First-principles data

Calculations on a neutral Sb atom on Si's site in H-terminated Si(001)-(2×1) slab with both in-plane lattice constants changed by +1.5% (2.44 nm² cell) with RPBE//r²SCAN+rVV10 (remark: r2SCAN+rVV10 missed its lab check; a state is metallic, and so sensitive to the k-mesh) yield a segregation energy from the ninth atomic layer to the top atomic layer (negative if favourable) of 0.26 eV, a segregation energy from the ninth atomic layer to the second atomic layer (negative if favourable) of -0.11 eV, a segregation energy from the ninth atomic layer to the third atomic layer (between the dimer rows) (negative if favourable) of -0.12 eV, a segregation energy from the ninth atomic layer to the third atomic layer (under a dimer row) (negative if favourable) of 0.06 eV, a segregation energy from the ninth atomic layer to the fourth atomic layer (between the dimer rows) (negative if favourable) of -0.08 eV and a segregation energy from the ninth atomic layer to the fourth atomic layer (under a dimer row) (negative if favourable) of 0.09 eV.